Sb4P3I3 (Pm) (pressurized to 1 GPa) was studied in WC (remark: doubtful), where its DOS within ~0.4 eV of E_F equals 0.274 states/eV per atom.

Within PET-MAD-S 1.6 (machine-learned potential), Ga2InSb3As2P4 (P1) is found to have an atomic volume of 24.8 Å3/atom.

Within DFT (LDA), ordered In0.5Al0.5BN2 (R3m) is found to have a harmonic mean of the directional hole effective masses of 0.851 m_e.

SnInSr (P6_3/mmc) was studied in DFT-r2SCAN, where its lowest zone-center optical phonon frequency (negative if imaginary) equals 33.41 cm^-1.

Within PET-OMAD-S (machine-learned potential), SrPb2Cl6 (I4/mmm) is found to have a ΔE_f of -1.45 eV per atom.

PbGe9 (Imm2) was studied in DFT (LDA), where its ΔE_f equals 0.08 eV per atom.

ordered Ge0.25Si0.75O2 (P3) was studied in DFT-PBEsol, where its atomic volume equals 16.2 Å3/atom.

Within PBE+D3, GePb5C5Sn (Cm) (biaxially strained by +2% in the (001) plane) is found to have an atomic volume of 21.3 Å3/atom.

TiPdSi2 (Pmc21) (+1% biaxial strain in the (010) plane) was studied in DFT-PBE, where its atomic volume equals 15.0 Å3/atom.

WCuS4 (P-1) was studied in TPSS (remark: doubtful: it includes the strain energy of another functional's geometry), where its ΔE_f equals -0.20 eV per atom.

Mg2Zn3O5 (Imm2) (+2% uniaxial strain along [100], other dimensions held) was studied in DFT-PBEsol, where its harmonic mean of the directional hole effective masses equals 1.257 m_e, its E(ε) − E(0) equals 2.873 meV per atom and its stress along the uniaxial loading direction (positive for tension) equals 4.152 GPa.

Ir3WO8 (R-3) (biaxially strained by +2.4% in the (0001) plane) was studied in PET-OMAD-S (machine-learned potential), where its atomic volume equals 9.9 Å3/atom.

Within DFT-r2SCAN, hcp Pd (P6_3/mmc) (biaxially strained by -1% in the (10-10) plane) (remark: doubtful) is found to have an avg. Fermi velocity v_F of 2.511 10⁵ m/s.

BiSbSe2Te (R3m) (biaxially strained by -0.75% in the (0001) plane) was studied in revPBE+D3, where its atomic volume equals 29.4 Å3/atom.

In the lab, ZrN (Fm-3m) shows a = 4.574 Å (cubic) and a density of 7.32 g/cm³ (cubic, 293 K). Within DFT (LDA), rock-salt ZrN (Fm-3m) is found to have a lattice constant a of 4.511 Å, a D_calc of 7.616 g/cm^3 and an average nearest-neighbor distance ⟨d_NN⟩ of 2.255 Å.

Within PBE+rVV10L, Co7Ti4Ge6 (Im-3m) (remark: doubtful: it includes the strain energy of another functional's geometry) is found to have a ΔE_f of -0.54 eV per atom.

Ni2Co2RuSi10 (R3m) (+3.6% (0001) biaxial strain, out-of-plane dimension fixed) was studied in DFT-r2SCAN, where its DOS within ~0.4 eV of E_F equals 0.316 states/eV per atom.

Experiment gives Se (P3121) a bulk modulus of 9.097 GPa. Se (P3_121) was studied in PET-MAD-S 1.6+D3(BJ) (machine-learned potential) (remark: doubtful: it relaxed to a cell whose proportions differ from the given one's by over 8%), where its compression modulus equals 13 GPa.

Within PET-OMAD-S+D3(BJ) (machine-learned potential), InAs (biaxially strained by -2.4% in the (001) plane) is found to have an E(ε) − E(0) of 7.188 meV per atom and an average in-plane normal stress (+ tensile, − compressive) of -1.764 GPa.

Ga4AlN5 (I-4m2) (+0.75% biaxial strain in the (100) plane) was studied in DFT-PBE, where its atomic volume equals 11.7 Å3/atom.

Ga4Ni9Mn3 (P4/mmm) was studied in DFT-PBE, where its DOS within ~0.4 eV of E_F equals 0.605 states/eV per atom, its spin polarisation of the electronic states near the Fermi level equals -18.42 % and its maximum local spin moment equals 3.383 μ_B.

Zn2MgO3 (Cc) (ε = -4.5% along [001], all other strain components zero) was studied in MACE-MPA-0 (machine-learned potential), where its E(ε) − E(0) equals 14.70 meV per atom and its stress along the uniaxial loading direction (positive for tension) equals -8.641 GPa.

Within DFT-r2SCAN, WNbTa2C4 (P-6m2) (biaxially strained by -3% in the (0001) plane) is found to have an out-of-plane strain ε_⊥ for the (0001) orientation of 1.162 %.

Al2Ga4P5Sb (Pm) (with the lattice vectors of Ga4Al2As5Sb) was studied in DFT-PBEsol, where its lowest zone-center optical phonon frequency (negative if imaginary) equals 58.98 cm^-1.